DFT results

the protonolysis reaction RhH(CO)₄(g) + HCl(g) → RhCl(CO)₄(g) + H₂(g) was studied in CCSD(T)//ωB97X-D3(BJ) (remark: the same calculation in ωB97M-V missed its lab check on transition metals' reaction enthalpies), where its reaction enthalpy at 298 K equals 10.7 kJ/mol.

Within rev-vdW-DF2//PBE0-D3(BJ), the gas-phase reaction AlFI2 → AlFI + I (remark: not checked against measurements) is found to have a reaction enthalpy at 298 K of 306.0 kJ/mol.

Within r2SCAN-D4//PBE0-D3(BJ), the gas-phase reaction SiF3(OEt) → SiHF3 + MeCHO (remark: not checked against measurements) is found to have a reaction enthalpy at 298 K of 179.9 kJ/mol.

the gas-phase protolysis TaCl5 + HN(CH3)2 → Ta(N(CH3)2)Cl4 + HCl was studied in r2SCAN-D4//ωB97X-D3(BJ) (remark: the same calculation in ωB97M-V missed its lab check on transition metals' reaction enthalpies), where its reaction enthalpy at 298 K equals 8.7 kJ/mol.

the gas-phase abstraction Ru(cymene)(chd) + H → Ru(cyclo[CH2CHCHCHCHCH])(cymene) + H2 (chd: 1,3-cyclohexadiene, cymene: p-cymene) was studied in ωB97M-V//ωB97X-D3(BJ) (remark: this method missed its lab check on transition metals' reaction enthalpies), where its reaction enthalpy at 298 K equals -76.0 kJ/mol, its Gibbs energy of reaction at 100 °C and 1 bar equals -87.9 kJ/mol, its Gibbs energy of reaction at 200 °C and 1 bar equals -91.1 kJ/mol, its Gibbs energy of reaction at 300 °C and 1 bar equals -94.4 kJ/mol and its Gibbs energy of reaction at 400 °C and 1 bar equals -97.6 kJ/mol.

the gas-phase reaction InH2(iBu) → InH3 + Me2C=CH2 was studied in r2SCAN-D4//PBE0-D3(BJ) (remark: not checked against measurements), where its reaction enthalpy at 298 K equals 83.0 kJ/mol.

Within r2SCAN-D4//PBE0-D3(BJ), the gas-phase reaction CH3CHO → CH3 + HCO is found to have a reaction enthalpy at 298 K of 330.3 kJ/mol.

Within ωB97M-V//ωB97X-D3(BJ), the gas-phase ligand exchange RuCp2 + Al(CH3)3 → Ru(CH3)Cp + Al(CH3)2Cp (remark: not checked against measurements) is found to have a reaction enthalpy at 298 K of 299.5 kJ/mol, a Gibbs energy of reaction at 100 °C and 1 bar of 279.6 kJ/mol, a Gibbs energy of reaction at 200 °C and 1 bar of 274.3 kJ/mol, a Gibbs energy of reaction at 300 °C and 1 bar of 268.9 kJ/mol and a Gibbs energy of reaction at 400 °C and 1 bar of 263.5 kJ/mol.

Within PBE0-D3(BJ), the gas-phase reaction Rh(MeCp)(chd) → Rh(chd) + MeCp (chd: 1,3-cyclohexadiene) (remark: not checked against measurements; a structure keeps a stray imaginary mode) is found to have a reaction enthalpy at 298 K of 432.2 kJ/mol and a reaction entropy at 298 K and 1 bar of 222 J/(mol K).

the gas-phase reaction Zr(CH3)2Cp2 → Zr(CH3)Cp2 + CH3 was studied in ωB97M-V//PBE0-D3(BJ) (remark: not checked against measurements), where its reaction enthalpy at 298 K equals 261.9 kJ/mol.

the gas-phase ligand exchange Ti(N(CH3)2)3Cp + AlH3 → TiH(N(CH3)2)2Cp + AlH2(N(CH3)2) was studied in r2SCAN-D4//ωB97X-D3(BJ) (remark: not checked against measurements), where its reaction enthalpy at 298 K equals -20.6 kJ/mol.

the gas-phase reaction Al(CH3CH(CH2)CH3)Br2 → AlBr2 + CH3CH(CH2)CH3 was studied in ωB97M(2)//PBE0-D3(BJ) (remark: not checked against measurements), where its reaction enthalpy at 298 K equals 333.0 kJ/mol.